DFT results

Task: estimate the Stillinger-Weber (force field) result for ordered HgS0.25Se0.25Te0.5 (space group P-42m).
Answer: shear modulus (VRH average) 16.55 GPa, Young's modulus E in the Hill approximation 44.62 GPa, elastic constant C11 65.02 GPa, elastic constant C12 39.28 GPa, elastic constant C13 41.48 GPa and elastic constant C33 66.59 GPa